According to r2SCAN, sodium lead fluoride (NaPbF₅) in C2/c has a nearest-neighbour bond length d(Pb–F) of 2.02 Å and a nearest-neighbour bond length d(Na–F) of 2.22 Å.
According to r2SCAN, plutonium osmium boride (PuOsB₄) in Cmmm has a plasma frequency of 1.62 eV, a root mean square (RMS) electron velocity on the Fermi surface of 1.71 ×10⁵ m/s, a ρ_0 × λ of 40.9 ×10⁻¹⁶ Ω m², a minimum plasma energy ħω_p of 1.30 eV, a maximum plasma energy ħω_p of 1.76 eV and a product of resistivity and electron mean free path along the most favourable axis of 27.0 ×10⁻¹⁶ Ω m².
According to r2SCAN+rVV10, cesium promethium oxide (Cs₅PmO₄) in Pmmn has a formation energy from the elements of -1.8 eV atom⁻¹.
According to r2SCAN+U, francium thallium iron fluoride (Fr₂TlFeF₆) in Fm3̄m has a nearest-neighbour bond length d(Fe–F) of 1.95 Å, a nearest-neighbour bond length d(Tl–F) of 2.70 Å and a nearest-neighbour bond length d(Fr–F) of 3.31 Å.
At the r2SCAN+rVV10 level, Rb₃OBr in Pnma shows a m_e* of 0.38 m0.
According to r2SCAN, Co₄Ir₅ intermetallic in Immm has a bulk modulus B_0 of 282 GPa.
At the r2SCAN+rVV10 level, yttrium magnesium selenide (Y₆MgSe₈) in Fm3̄m shows an interband contribution to ε_2 at 3 eV of 0.34 and an interband contribution to ε_2 at 5 eV of 7.9.
According to r2SCAN shifted to the HSE06 gap, RhSbO₄ in I4₁md has an ordinary index n_o at 589 nm (E ⊥ c) of 2.47 and a refractive index n_c at 589 nm of 2.65.
According to r2SCAN+rVV10, GeSe in I4/m has an ab-plane effective electron mass of 0.24 m0 and a conduction-band effective mass along c of 3.0 m0.
At the r2SCAN+rVV10 level, AuBi₂ intermetallic in Fm3̄m shows a bulk modulus B_0 of 76 GPa.
According to r2SCAN+rVV10, Sn₂Sb₂Se₅ in P3̄m1 has a first-order pressure coefficient of the electronic gap of -81.9 meV/GPa, a calculated hydrostatic deformation potential of the gap (dE_g/dlnV) of 3.14 eV, a calculated V(∂E_g^dir/∂V) of 5.55 eV and a B of 38.4 GPa.
At the r2SCAN level, yttrium copper silicide (Y₂Cu₂Si₃) in Cmcm shows a d_NN(Si–Si) of 2.34 Å, a nearest-neighbour bond length d(Cu–Si) of 2.38 Å and a nearest-neighbour bond length d(Y–Si) of 2.94 Å.
According to r2SCAN+rVV10, cesium rubidium gallium chloride (CsRbGa₂Cl₈) in R3̄ has an electron occupation of the 5p subshell per cesium atom of 6.0, a centre of gravity of the occupied Cs 5p states with respect to the top of the valence band of -5.40 eV, an electron occupation of the 4p subshell per rubidium atom of 6.0, a centre of gravity of the occupied Rb 4p states with respect to the top of the valence band of -8.15 eV, an electron occupation of the 4s subshell per gallium atom of 0.8 and a centre of gravity of the occupied Ga 4s states with respect to the top of the valence band of -7.25 eV.
At the r2SCAN+rVV10 level, LaH₂I in R3̄m shows an ab-plane effective electron mass of 1.5 m0 and a conduction-band effective mass along c of 6.4 m0.
At the r2SCAN level, LaCu₅Zn₇ intermetallic in Imm2 shows a lanthanum 5d density of states at the Fermi energy per eV per lanthanum atom of 1.74, a lanthanum 4f density of states at the Fermi energy per eV per lanthanum atom of 0.10, a copper 3d density of states at the Fermi energy per eV per copper atom of 0.13 and a zinc 3d density of states at the Fermi energy per eV per zinc atom of 0.010.
At the r2SCAN+U+rVV10 level, thallium chromium bromide (TlCr₂Br₆) in P3̄1m shows a plasma frequency of 0.51 eV, a root mean square (RMS) electron velocity on the Fermi surface of 1.01 ×10⁵ m/s, a ρ_0 × λ of 202 ×10⁻¹⁶ Ω m², a minimum plasma energy ħω_p of 0.51 eV, a maximum plasma energy ħω_p of 0.52 eV and a product of resistivity and electron mean free path along the most favourable axis of 197 ×10⁻¹⁶ Ω m².
At the r2SCAN+rVV10 shifted to the HSE06 gap level, C9H6FNO2 in P21/c shows a n (λ = 589 nm, E at 21° to a) of 1.70, a real part of the refractive index for E ∥ b at 589 nm of 1.86 and a refractive index at 589 nm at 30° to the c axis of 2.10.
According to r2SCAN, La₃Cu₂Ag₂ intermetallic in C2/m has a perceptual lightness L* of 79, a colour parameter a* of 5, a colour coordinate b* of 11 and a C* of 12.
At the r2SCAN+rVV10 shifted to the HSE06 gap level, C₇H₇BrOS in P2₁2₁2₁ shows an a-axis refractive index at 589 nm of 1.61, a real part of the refractive index for E ∥ b at 589 nm of 1.81 and a refractive index n_c at 589 nm of 2.00.
At the r2SCAN shifted to the HSE06 gap with spin–orbit coupling level, sodium lithium thallium iodide (NaLiTl₂I₄) in P2/m shows a real part of the refractive index for E ∥ b at 589 nm of 2.32, an a-axis refractive index at 589 nm of 2.32 and an index of refraction at 589 nm for light polarized perpendicular to the ab-plane of 2.48.
At the r2SCAN+U shifted to the HSE06 gap level, NiCo2F6 in P42/mnm shows an ordinary index n_o at 589 nm (E ⊥ c) of 1.55 and a refractive index n_c at 589 nm of 1.57.
According to r2SCAN with spin–orbit coupling, V₃Cr₂Rh intermetallic in P4/mmm has a MAE per unit volume of -0.23 MJ/m³ and an anisotropy energy E_ani of -0.022 meV per magnetic atom.
At the r2SCAN+U level, NH₄VBP₂O₈(OH) in P2₁/c shows a first-order pressure coefficient of the electronic gap of 5.6 meV/GPa, a calculated hydrostatic deformation potential of the gap (dE_g/dlnV) of -0.21 eV, a calculated V(∂E_g^dir/∂V) of -0.22 eV, a slope of ln(magnetic moment) vs. ln(volume) of -0.02 and a B of 37.0 GPa.
According to r2SCAN+rVV10, rubidium tantalum nickel sulfide (Rb₂TaNiS₄) in Fddd has a cohesion energy calculated with SO coupling of 4.55 eV atom⁻¹.